Computed values

| Formula | Case | Method | Remark | Result |
|---|---|---|---|---|
| amorphous Al2O3 with 7.2 OH per nm² | reaction [C5HF6O2]* + Mo(CO)6 → [C5HF6O2]Mo(CO)5* + CO at a full inhibitor layer of hexafluoroacetylacetone (enol) (bound by Hhfac + OH* → C5HO2F6* + H2O; 2.7 per nm²), 1.11 nm² cell | rev-vdW-DF2//r2SCAN+rVV10 | not checked against measurements; from a constrained structure, not a true saddle; one patch of a glass that a learned potential made; the slab has a lower form | saddle-point energy relative to the isolated reactants 1.47 eV; E$_{TS}$ − E$_{IS}$, with the adsorbed state as initial state (IS) 1.88 eV |
| bare copper(111) | reaction Hf(NMe2)4 → Hf(NMe2)3* + NMe2* (Hf(NMe2)4 = tetrakis(dimethylamido)hafnium) at a full inhibitor layer of butylamine (bound by BuNH2 → C4H10N* + ½ H2; 6.1 per nm²), 1.48 nm² cell | rev-vdW-DF2//r2SCAN+rVV10 | not checked against measurements; a surface atom is drawn up, over an unknown barrier; from a constrained structure, not a true saddle; its electronic state is in doubt | saddle-point energy relative to the isolated reactants 3.25 eV; E$_{TS}$ − E$_{IS}$, with the adsorbed state as initial state (IS) 3.66 eV |
| β-Si$_{3}$N$_{4}$(0001) (NH$_{2}$: 6.0 nm⁻², NH: 6.0 nm⁻²) | etch step (*N)2SiF2 + HF(g) + MeOH(g) → (*N)SiF3 + *NH + CH3OH(g) (HF breaking the Si-N back bond, with MeOH as the proton's relay; once the site has reacted with 1 HF; the site also has a dative bond to *NH2), 1.50 nm² cell | rev-vdW-DF2//r2SCAN+rVV10 | r2SCAN+rVV10 missed its lab check on barriers; a lower path may exist | ΔE$_{TS}$ vs. isolated reactants -0.15 eV; reverse barrier height measured from the adsorbed product state 0.84 eV |
| bare tungsten(110) | reaction Hf(NMe2)4 → C8H23HfN4* + H* (by C-H scission; Hf(NMe2)4 = tetrakis(dimethylamido)hafnium) at a full inhibitor layer of butanoic acid (bound by nPrCOOH → C4H7O* + O* + ½ H2; 4.0 per nm²), 1.48 nm² cell | optB88-vdW//r2SCAN+rVV10 | not checked against measurements; an unconfirmed saddle | saddle-point energy relative to the isolated reactants -0.33 eV; E$_{TS}$ − E$_{IS}$, with the adsorbed state as initial state (IS) 0.87 eV; ΔE‡ shift of the TS level by the inhibitor (inhibited − uninhibited, best site on each) 2.60 eV |
| TiN (100), bare | reaction Ru(PhEt)(Et-chd) → Ru(PhEt)* + Et-chd* (Ru(PhEt)(Et-chd) = (1-ethyl-1,4-cyclohexadiene)(ethylbenzene)ruthenium) at a full inhibitor layer of butanal (bound by butanal → C4H7O* + ½ H2; 5.6 per nm²), 1.78 nm² cell | r2SCAN+rVV10 | not checked against measurements; from a constrained structure, not a true saddle; its electronic state is in doubt | saddle-point energy relative to the isolated reactants 5.09 eV; E$_{TS}$ − E$_{IS}$, with the adsorbed state as initial state (IS) 5.69 eV; ΔE‡ shift of the TS level by the inhibitor (inhibited − uninhibited, best site on each) 4.98 eV |
| clean (001) surface of C54-TiSi$_{2}$ | reaction HfCp2Cl2 → Hf(C5H5)2Cl* + Cl* (HfCp2Cl2 = dichlorobis(cyclopentadienyl)hafnium), 1.57 nm² cell | rev-vdW-DF2//r2SCAN+rVV10 | r2SCAN+rVV10 missed its lab check on barriers; the slab has a lower form | saddle-point energy relative to the isolated reactants -1.77 eV |
| amorphous TiO2 with 4.1 OH per nm² | reaction O-H* + Ru(EtCp)2 → O-Ru(EtCp)* + EtCpH (Ru(EtCp)2 = bis(ethylcyclopentadienyl)ruthenium) at a full inhibitor layer of bis(dimethylamino)dimethylsilane (bound by SiMe2(NMe2)2 + H* → SiC4H12N* + C2H7N; 2.0 per nm²), less one molecule per cell,, 1.46 nm² cell | optB88-vdW//r2SCAN+rVV10 | not checked against measurements; from a constrained structure, not a true saddle; one patch of a glass that a learned potential made | saddle-point energy relative to the isolated reactants -0.08 eV; E$_{TS}$ − E$_{IS}$, with the adsorbed state as initial state (IS) 1.19 eV; ΔE‡ shift of the TS level by the inhibitor (inhibited − uninhibited, best site on each) -0.11 eV |
| a-SiO$_{2}$ (4.1 OH/nm²) | reaction O-H* + Mo(PhEt)2 → O-Mo(PhEt)(PhEt·H)* (Mo(PhEt)2 = bis(ethylbenzene)molybdenum) at a full inhibitor layer of bis(dimethylamino)dimethylsilane (bound by SiMe2(NMe2)2 + H* → SiC4H12N* + C2H7N; 2.1 per nm²), less one molecule per cell,, 1.45 nm² cell | optB88-vdW//r2SCAN+rVV10 | not checked against measurements; a lower path may exist; a spectator ligand has slipped on or left its metal; an unconfirmed saddle; one patch of a glass that a learned potential made; the reference layer relaxed to a lower form; the slab has a lower form | saddle-point energy relative to the isolated reactants 1.18 eV; E$_{TS}$ − E$_{IS}$, with the adsorbed state as initial state (IS) 2.45 eV; ΔE‡ shift of the TS level by the inhibitor (inhibited − uninhibited, best site on each) 1.68 eV |